sapphire (Al2O3), Vac_{O}-H_{i} complex, charge +1, C2 symmetry by RPBE at r2SCAN's lattice (remark: the H fills the vacancy) => mean distance from H to 2 Al neighbours (for the defect's H) 1.894 Å